MgNi3B2 (P6_222) by GGA-PBEsol -> calculated band-gap energy 0.00 eV